DFT-PBEsol predicts that Cu2ZnZrS4 in I-42m (-2.25% uniaxial strain along [001]) has a unit-cell edge length a of 5.481 Å, a c of 10.26 Å, a D_calc of 4.439 g/cm3, a mean NN distance of 2.303 Å, a shortest bond length from S to its first coordination sphere of 2.280 Å and a first-shell S bond distance (max.) of 2.425 Å. PET-OMat-S (machine-learned potential) predicts that Al3Ga2InN6 in P3m1, #156 (uniaxially strained by -3% along [0001], zero transverse strain) has a total energy per atom referenced to zero strain of 11.53 meV per atom and a σ (uniaxial, tension positive) of -10.39 GPa. LDA+SOC predicts that ordered GaP0.5As0.5 in Pmn2_1, #31 has a reciprocal of the direction-averaged inverse hole effective mass of 0.128 m₀. DFT (r2SCAN) predicts that TiSiC2 in R3m, #160 (remark: doubtful: it includes the strain energy of another functional's geometry) has a ΔE_f of -0.23 eV per atom.